HSE06+D3 gives 1T-HfSe₂ (P3̄m1, #164) a position of the strongest Raman peak above 50 cm⁻¹ (HSE06) of 212 cm^-1, a HSE06 Raman efficiency of the most intense line above 50 cm⁻¹ of 5577.3 10⁻⁹ per cm and steradian, a total Raman dS/dΩ (HSE06, non-LO modes with ω > 50 cm⁻¹) of 6426.1 10⁻⁹ per cm and steradian, a strongest-peak-to-total Raman area ratio A_peak/A_total (HSE06) of 87 % and a HSE06 maximum zone-center phonon frequency without the non-analytical term correction of 233 cm^-1.
hybrid DFT (HSE06) predicts that Ag2GaBSe4 (I-4) has a position of the strongest Raman peak above 50 cm⁻¹ (HSE06) of 181 cm^-1, a HSE06 Raman efficiency of the most intense line above 50 cm⁻¹ of 1612.3 10⁻⁹ per cm and steradian, a total Raman dS/dΩ (HSE06, non-LO modes with ω > 50 cm⁻¹) of 4368.9 10⁻⁹ per cm and steradian, a strongest-peak-to-total Raman area ratio A_peak/A_total (HSE06) of 37 % and a HSE06 maximum zone-center phonon frequency without the non-analytical term correction of 562 cm^-1.
hybrid DFT (HSE06) predicts that beta-NaCaAlF₆ has a position of the strongest Raman peak above 50 cm⁻¹ (HSE06) of 548 cm^-1, a HSE06 Raman efficiency of the most intense line above 50 cm⁻¹ of 4.3 10⁻⁹ per cm and steradian, a total Raman dS/dΩ (HSE06, non-LO modes with ω > 50 cm⁻¹) of 11.2 10⁻⁹ per cm and steradian, a strongest-peak-to-total Raman area ratio A_peak/A_total (HSE06) of 39 % and a HSE06 maximum zone-center phonon frequency without the non-analytical term correction of 630 cm^-1.